DFT results

We ran DFT-LDA on C5FeS5 (space group #15) and found that its electron effective mass is 3.73 m_0.
When Ta4Ru2NiAl9 (space group #99) is calculated with PET-OMat-S (machine-learned potential), the Voigt–Reuss–Hill shear modulus is 55.58 GPa, the polycrystalline Young's modulus (Hill) is 148.4 GPa, the elastic stiffness c11 is 203.6 GPa, the elastic stiffness c12 is 124.2 GPa, the elastic stiffness c13 is 124.9 GPa and the elastic stiffness c33 is 191.7 GPa.
When InAl2N2As (space group P3m1) (on the lattice of GaAl2N2As) is calculated with r²SCAN, the mean nearest-neighbour (NN) spacing is 2.054 Å and the first-shell ⟨d⟩ at the In site is 2.237 Å.
When Ti3ZnIn2 (space group #123) is calculated with SG4, the B_0 is 113 GPa.
When In4PAsSb2 (space group #5) is calculated with GGA-PBEsol, the mean atomic volume is 30 A^3/atom.
We ran r²SCAN on CaAuO2 (space group #65) (on the lattice of SrAuO2) and found that its B_0 is 64 GPa.
When Al2TiO5 (space group #58) is calculated with WC, the electron effective mass is 1.94 m_0.
Experimentally, Cu (fcc, Fm-3m) has a bulk modulus of 137 GPa. When hcp Cu (space group #194) is calculated with r²SCAN, the B_0 is 161 GPa.
When RbAgSiCl6 (space group #149) is calculated with DD-r2SCANH, the calculated energy gap is 6.2 eV.
When TlCrO2Cl2 (space group #25) (spins ferromagnetic) is calculated with GGA-PBEsol, the largest local magnetic moment (spin contribution) is 3.060 μ_B.
When Sr2YBiO2Te3 (space group Cm) is calculated with SevenNet-l3i5 (machine-learned potential), the lowest zone-center optical phonon frequency (negative if imaginary) is 37.47 cm⁻¹.
When ZrCrIr6 (space group #123) is calculated with PBEsol+DMFT, the maximum long-time d-shell magnetic moment in the paramagnetic phase is 0.860 μ_B, the max. d-shell μ_inst is 2.253 μ_B and the quasiparticle mass enhancement factor m*/m_b is 1.314.
When InY2Al4N7 (space group #160) is calculated with r²SCAN, the harmonic mean of the directional hole effective masses is 0.725 m_0.
When AuAlTe2 (space group #122) is calculated with GGA-PBEsol (remark: doubtful: the gap is so narrow that the bands may be inverted), the electron effective mass is 0.03 m_0.
We ran v2-sregTM on TiTaNbMo6 (space group #149) (+0.75% biaxial strain in the (0001) plane) and found that its density of electronic states g(E) within roughly 0.2 eV on either side of the Fermi level is 0.740 states/eV per atom.
When Cr2AuSe4 (space group Fd-3m) is calculated with DFT-LDA, the calculated energy gap is 0.0 eV.
We ran HSE06+D3 on C12H12N2Te2 (space group #2) (at 1 GPa) and found that its calculated energy gap is 2.1 eV.
When C26H16S2 (space group #14) is calculated with SevenNet-0+D3(BJ) (machine-learned potential), the ΔH_f is 0.0 eV per atom.
When ScNi4Co (space group #216) is calculated with GGA-PBEsol, the ΔH_f is -0.2 eV per atom.
We ran r²SCAN on Sr2HfMoO6 (space group #225) (on the lattice of Ba2HfMoO6) and found that its mean nearest-neighbour (NN) spacing is 2.210 Å and its avg. NN distance at the Sr site (12 neighbors) is 2.901 Å.
We ran GGA-PBEsol on B6P3NSb2 (space group #156) and found that its density of electronic states g(E) within roughly 0.4 eV on either side of the Fermi level is 0.131 states/eV per atom.
We ran HSE on Y2C3N6 (space group #12) (-1% uniaxial strain along [010]) and found that its a is 14.33 Å, its unit-cell edge length b is 3.748 Å, its unit cell dimension c is 5.211 Å, its volumetric mass density is 3.554 g cm⁻³, its mean nearest-neighbour (NN) spacing is 1.421 Å and its shortest bond length from Y to its first coordination sphere is 2.337 Å.
We ran r2SCAN+D3(BJ) on CS14 (space group #166) (at 0.5 GPa) and found that its harmonic mean of the directional hole effective masses is 2.459 m_0.
When PbS (space group #186) (+2% biaxial strain in the (0001) plane) is calculated with r2SCAN+rVV10, the ε_⊥ (normal to the (0001) plane) is -3.045 %.